At the r2SCAN+D3(BJ)-ATM level, a S dopant on an I site (SI) (next to 4 K and 2 Na) in ordered K0.6Na0.4I [Immm] (1 out of 15) shows a net spin magnetisation per cell of 1 Bohr magnetons and a maximum site-projected spin moment of 0.813 Bohr magnetons.
At the SevenNet-l3i5 (machine-learned potential) level, ordered Hf3Te0.25S0.75 [P1] shows an E_f of -0.7 eV per atom.